DFT results

[B3PW91] MgCd4S3Se2 (#8): computed largest eigenvalue gap in the neighborhood of the Fermi level = 2.113 eV, computed energy gap between occupied and unoccupied states = 2.113 eV